Computed values

Compound  Space group  System  Functional  Remark  Result
La₃Y₂LuO₉  P3m1  -0.75% biaxial strain in the (10-10) plane  GGA-PBEsol  -  energy relative to the unstrained structure 0.581 meV/atom; average of the two in-plane principal stresses (tension taken as positive) -0.748 GPa
AgSnSb  P3m1  +0.5% biaxial strain in the (0001) plane  PET-OMAD-S (machine-learned potential)  -  energy relative to the unstrained structure 0.050 meV/atom; average of the two in-plane principal stresses (tension taken as positive) 0.066 GPa
SrPtF6  Fm-3m  +4.5% biaxial strain in the (001) plane  SevenNet-0 (machine-learned potential)  -  energy relative to the unstrained structure 28.04 meV/atom; average of the two in-plane principal stresses (tension taken as positive) 3.579 GPa
Sc₃GaAl₄N₈  Cm  -2% biaxial strain in the (010) plane  MACE-MPA-0+D3(BJ) (machine-learned potential)  -  energy relative to the unstrained structure 7.143 meV/atom; average of the two in-plane principal stresses (tension taken as positive) -4.672 GPa
Hf3FeIr2  P4/mmm  -1.2% biaxial strain in the (001) plane  PET-OMat-S (machine-learned potential)  -  energy relative to the unstrained structure 1.701 meV/atom; average of the two in-plane principal stresses (tension taken as positive) -1.105 GPa
Cu₈SnGe  P422  +1% uniaxial strain along [110]  PET-OMat-S (machine-learned potential)  -  energy relative to the unstrained structure 0.426 meV/atom; uniaxial stress (tension positive) 0.944 GPa
cubic antiperovskite Ca₃GeO  -  +3% biaxial strain in the (001) plane  SCAN  -  energy relative to the unstrained structure 18.24 meV/atom; average of the two in-plane principal stresses (tension taken as positive) 4.186 GPa
Mn₂FeCo  Amm2  -1% biaxial strain in the (001) plane  MEAM (force field)  -  energy relative to the unstrained structure 1.700 meV/atom; average of the two in-plane principal stresses (tension taken as positive) -2.335 GPa
ScAl₄N₅  Immm  -3.6% biaxial strain in the (001) plane, other dimensions held  GGA-PBEsol  doubtful: two programs disagree under PBEsol  energy relative to the unstrained structure 50.43 meV/atom
La₄Pd₃Rh  P1̄  +2% biaxial strain in the (001) plane, other dimensions held  MACE-MPA-0 (machine-learned potential)  -  energy relative to the unstrained structure 8.399 meV/atom; average of the two in-plane principal stresses (tension taken as positive) 2.541 GPa
Hf₂Ir₂Co₂GaAl  P4̄m2  -1.6% biaxial strain in the (001) plane  MACE-MPA-0 (machine-learned potential)  -  energy relative to the unstrained structure 2.045 meV/atom; average of the two in-plane principal stresses (tension taken as positive) -1.194 GPa
TiRh₂Al₅  Cm  -1.6% uniaxial strain along [001]  PET-MAD-S 1.6 (machine-learned potential)  doubtful: it relaxed to a cell whose proportions differ from the given one's by over 8%  energy relative to the unstrained structure 1.400 meV/atom; uniaxial stress (tension positive) -2.671 GPa
In5AlP5Sb  Pmm2  +1% uniaxial strain along [100]  GGA-PBEsol  -  energy relative to the unstrained structure 0.679 meV/atom; uniaxial stress (tension positive) 0.844 GPa
CdAl₄As₂P₂S  Pm  +1.5% biaxial strain in the (001) plane  MACE-MPA-0 (machine-learned potential)  -  energy relative to the unstrained structure 4.819 meV/atom; average of the two in-plane principal stresses (tension taken as positive) 2.232 GPa
rhombohedral perovskite KNbO₃  -  +1% biaxial strain in the (10-10) plane  GGA-PBEsol  -  energy relative to the unstrained structure 1.365 meV/atom; average of the two in-plane principal stresses (tension taken as positive) 1.925 GPa
Sn₅STe₄  Imm2  +1.5% biaxial strain in the (100) plane  r²SCAN  -  energy relative to the unstrained structure 2.807 meV/atom; average of the two in-plane principal stresses (tension taken as positive) 0.935 GPa
Co4Ni  Immm  +1.6% biaxial strain in the (100) plane, other dimensions held  PET-OMat-S (machine-learned potential)  -  energy relative to the unstrained structure 7.510 meV/atom; average of the two in-plane principal stresses (tension taken as positive) 6.780 GPa
SrZnBiF  P4/nmm  +1% biaxial strain in the (001) plane  Hartree-Fock  -  energy relative to the unstrained structure 1.739 meV/atom; average of the two in-plane principal stresses (tension taken as positive) 1.022 GPa
InTe2  P-3m1  +0.5% biaxial strain in the (10-10) plane  MACE-MPA-0 (machine-learned potential)  doubtful: this method may have relaxed the cell to another structure than the given one  energy relative to the unstrained structure -2.259 meV/atom; average of the two in-plane principal stresses (tension taken as positive) -0.341 GPa
CsCl-type CoFe  -  +4.5% biaxial strain in the (110) plane  EAM (force field)  -  energy relative to the unstrained structure 42.31 meV/atom; average of the two in-plane principal stresses (tension taken as positive) 11.84 GPa
Mo₆Al₇  R3̄m  +2% uniaxial strain along [0001]  PET-OMAD-S (machine-learned potential)  -  energy relative to the unstrained structure 5.245 meV/atom; uniaxial stress (tension positive) 5.735 GPa
HfSn2S2Se4  Cm  +2.4% uniaxial strain along [010]  rev-vdW-DF2  -  energy relative to the unstrained structure 4.252 meV/atom; uniaxial stress (tension positive) 2.240 GPa
La₃YLu₂O₉  P3m1  +1.5% uniaxial strain along [0001]  GGA-PBEsol  -  energy relative to the unstrained structure 0.935 meV/atom; uniaxial stress (tension positive) 1.583 GPa
SnGe2SiSe8  P-4  -1% biaxial strain in the (100) plane  GGA-PBEsol  -  energy relative to the unstrained structure 0.914 meV/atom; average of the two in-plane principal stresses (tension taken as positive) -0.505 GPa